interstitial O near the interface of amorphous Hf0.5Zr0.5O2 on amorphous SiO2, 1.2 Å into the amorphous Hf0.5Zr0.5O2 from interface 1, bonded to 3 Zr at charge +1, bonded to 3 Zr at charge -2 by r²SCAN (remark: one site in one model; a metastable level in HSE06; the glass itself may hold the carrier; includes a wider rearrangement of the stack; the defect moves or rebonds away from this site; the same calculation in HSE06 missed its lab check) => transition level above valence band of amorphous Hf0.5Zr0.5O2 (-1/-2) 0.67 eV